First-principles data

[r²SCAN] YV₃O₉ (C222₁, No. 20): net magnetic moment μ = 0.0 μB per atom
[HSE] Bi₃InS₆ (P2₁/m, No. 11): theoretical direct gap Eg^dir = 1.89 eV, bandgap calculated with spin–orbit coupling (SOC) = 1.36 eV
[r2SCAN, quasi-harmonic to first order] corundum-type Mg₄Ta₂O₉: αV/3 at 300 K (r2SCAN) = 8.1 10⁻⁶/K, average linear thermal expansion coefficient from 300 to 1000 K calculated with r2SCAN = 9.8 10⁻⁶/K, average Grüneisen parameter at 300 K (r2SCAN) = 1.35, αV BT (300 K, r²SCAN) = 3.82 MPa/K
[r²SCAN] Zr4Cu2N (Fd-3m), neutral N vacancy: vacancy-induced Δμ_tot = 0.22 Bohr magnetons
[HSEsol] Sc₂₃MoSe₂₄S₂₄ (P1, No. 1) (remark: the magnetic order is undecided): largest local moment = 1.90 Bohr magnetons, volume magnetization μ0M = 0.02 T
[r²SCAN] Ag₁₆ScGa₇B₈S₃₂ (101) surface (I4̄, No. 82): surface energy γ = 0.3 J m⁻²
[r²SCAN] LuWN₃ (C2/c, No. 15): density ρ = 8.91 g/cm3, energy relative to competing phases = -76 meV/atom, energy of cohesion = 6.50 eV per atom
[r2SCAN+U] Ca₃CdFe₁₂Ti₁₆O₄₈ (R3, No. 146): shear modulus of elasticity = 101 GPa, Young's modulus E = 261 GPa
[r²SCAN] Nb6Ni6Zn (R-3m): enthalpy of formation = -0.2 eV per atom
[r2SCAN+rVV10] La5HgTe4 (I4/m): shear modulus of elasticity = 28 GPa, Young's modulus E = 72 GPa
[r²SCAN] ZrNb₂Al₄ (103) surface (I4/mmm, No. 139): surface energy γ = 2.1 J m⁻²
[r²SCAN] CsLu₂Cu₃Se₅ (130) surface (Cmcm, No. 63): valence band maximum below the vacuum level = 4.2 eV
[r²SCAN] Ca₈Ta₁₁AsO₃₈ (201̄) surface (P2, No. 3) (remark: perhaps lowered by a distortion): surface energy γ = 1.0 J m⁻²
[r²SCAN] Ti₆Ni₇Ga₁₆ (Fm3̄m, No. 225): shear modulus of elasticity = 79 GPa, Young's modulus E = 199 GPa
[r2SCAN+D4] As₂Se (P3̄m1, No. 164): K0 = 38 GPa
[HSE] Ca3Zn3Te2O12 (Ia-3d): enthalpy of formation = -2.0 eV per atom
[r2SCAN+DMFT at 600 K with no U on the anions, paramagnetic] CuRh2O4 (I41/amd), double counting: following, kelvin: 600: band gap of the paramagnetic state from DMFT = 0.0 eV, maximum instantaneous local moment along a single axis (DMFT) = 1.20 Bohr magnetons
[r2SCAN+rVV10] orthorhombic CaNbO₃ (001) surface: workfunction = 2.9 eV
[r²SCAN] Lu₈CuGe₃O₂₀ (P1, No. 1) (remark: the magnetic order is undecided): net magnetic moment μ = 0.1 μB per atom
[r²SCAN] MgNb₁₈Ga₁₁ (C2, No. 5): density ρ = 8.08 g/cm3, energy relative to competing phases = 48 meV/atom, energy of cohesion = 5.32 eV per atom, electronic density of states at the Fermi level N(EF) = 0.40 per eV per atom
[r2SCAN+rVV10] SbTe₂Se₆ (P1̄, No. 2): density ρ = 5.00 g/cm3, energy relative to competing phases = 68 meV/atom, energy of cohesion = 2.69 eV per atom
[r²SCAN] In₃AlN₄ (Cm, No. 8), Va_N⁰ center: vacancy-induced Δμ_tot = 0.00 Bohr magnetons
[r²SCAN] Zr₂Ti₂GaC₃ (P6₃/mmc, No. 194), Gaᵢ center: binding energy of an extra gallium atom to the host lattice = 0.27 eV, ΔV on adding one Ga atom = 9.5 Å3, difference in total cell magnetic moment (with minus without one interstitial Ga atom) = 0.00 Bohr magnetons
[HSE] Ca₃Al₂P₄ (C2/c, No. 15), carriers: electrons: HSE06 conduction-band effective mass in the light-mass direction = 0.51 m_0, effective mass m* of electrons along the axis of largest mass from the HSE06 hybrid functional = 1.47 m_0, assured DOS mass md* for electrons from HSE06 = 1.01 m_0, HSE06 Fermi surface complexity factor for electrons = 1.4, assured electron complexity factor (HSE06) = 1.4, minimum vertical separation between the two lowest conduction bands near the CBM (HSE06) = 0.17 eV
[HSE] Gd2Zr2O7 (Fd-3m): theoretical direct gap Eg^dir = 4.66 eV
[r²SCAN] LaMoO₅ (P2₁/c, No. 14): average volume per atom = 16 Å^3/atom
[HSE] Mo₃₂TeS₆₃ (P3m1, No. 156): theoretical band gap = 1.4 eV
[r²SCAN] ZrFe₆Ge₄ (R3̄m, No. 166): enthalpy of formation = -0.2 eV per atom
[r2SCANh] anatase titania (I4₁/amd, No. 141): theoretical direct gap Eg^dir = 3.74 eV, density ρ = 3.91 g/cm3, energy relative to competing phases = -156 meV/atom [lab value: smallest direct gap = 3.5 eV (anatase), density = 3.9 g/cm³ (anatase, specific gravity)]
[r²SCAN] GaAl7O12 (R-3): net magnetic moment μ = 0.0 μB per atom
[HSE] Rb₂Sr(SeO₃)₂ (R3̄m, No. 166): theoretical direct gap Eg^dir = 5.77 eV, bandgap calculated with spin–orbit coupling (SOC) = 5.70 eV
[r²SCAN] Dy₂MnIr₃ (101̄1) surface (P6₃/mmc, No. 194): surface energy γ = 1.9 J m⁻²